PBEsol run on Fe₂Co₇Ni₃ (Cm, #8) finished: density of states within about 0.4 eV of the Fermi level = 1.064 states/eV per atom, spin polarisation near the Fermi level = -49.86 %, largest spin moment on one atom = 2.544 μB
GW (G₀W₀@PBEsol) run on B8 barium oxide, (112̄0) biaxial strain, ε = -0.8% finished: onset of strong absorption (10 per μm) = 4.883 eV, reflectance at 589 nm = 11.84 %, refractive index at 589 nm = 2.049, extinction coefficient at 589 nm = 0.000, refractive index at 193 nm = 2.301, extinction coefficient at 193 nm = 0.785; vs observed: unstrained BaO (rock-salt, Fm-3m): refractive index = 1.98 (at 589 nm)
HISS run on Fe₄Pt₃Pd (C2/m, #12) finished: calculated band gap = 0.00 eV
r²SCAN run on Ni3Al3Si (R-3m) finished: formation energy = -0.51 eV/atom